DFT results

| Compound | Case | Theory | Remark | Result |
|---|---|---|---|---|
| BO adsorbed on the Al-terminated Al₃Ta(110) surface | - | r²SCAN+rVV10//rev-vdW-DF2 | the same calculation in rev-vdW-DF2 missed its lab check | formation energy referenced to gas-phase BH₃, H₂O and H₂ -1.74 eV |
| H interstitial (H_i) near the interface, m-ZrO₂(001) on a-SiO₂ | 6.3 Å into the amorphous SiO2 from interface 1, bonded to 1 O at charge +1, bonded to 1 Si at charge -1, Fermi level at the VBM of monoclinic ZrO2, against H2 molecules | HISS | one site in one model; not checked against measurements | ΔEf, charge state +1 -2.90 eV; ΔEf, charge state 0 2.30 eV |
| F at an interstitial site in amorphous InGaZnO₄ formed by cooling at 3 K/ps | at a site where it rests at charge -1 as a fluoride ion, with F bonded to Ga at 1.94 Å, In at 2.17 Å, Fermi level at the conduction band minimum, against ½F2 | DD-PBE0 | a learned potential made the glass; not checked against measurements; one site in one model; includes a lasting rearrangement of the glass | ΔEf (charge -1) -3.53 eV |
| Ru(C2H5)Cp adsorbed on Ru(10-11) | - | RPBE//rev-vdW-DF2 | the same calculation in rev-vdW-DF2 missed its lab check | E_form (ref. Ru(s), CH₄(g), H₂(g)) 7.97 eV |
| interstitial O in amorphous In-Zn oxide (In:Zn = 5:1) | at a site where it rests at charge 0 as a peroxide ion, with O bonded to In at 2.11 Å, In at 2.27 Å, and O bonded to Zn at 2.15 Å, In at 2.23 Å, In at 2.23 Å, Fermi level at the conduction band minimum, against ½O2 | HISS | a learned potential made the glass; not checked against measurements, and a related check on crystals missed; a single hole may be bound too weakly; one site in one model | ΔEf (charge -1) 0.47 eV |
| cyclo-CH₂CH₂CHCHCH₂CHCHCH adsorbed on Rh(111) | - | RPBE//rev-vdW-DF2 | the same calculation in rev-vdW-DF2 missed its lab check | formation energy relative to CH₄(g) and H₂(g) 9.27 eV |
| Ti(CH3CH(CH3)O)3 adsorbed on Si-terminated C54-TiSi2(111) | - | rev-vdW-DF2 | this method missed its lab check | formation energy w.r.t. Ti(s) + CH₄(g) + H₂O(g) + H₂(g) 1.27 eV |
| surface-bound CH₃C(CH₂)(CH₃)N on (101̄1)-oriented hexagonal MoSi₂ with silicon termination | - | r²SCAN+rVV10//rev-vdW-DF2 | the same calculation in rev-vdW-DF2 missed its lab check | formation energy referenced to gas-phase CH₄, NH₃ and H₂ 2.73 eV |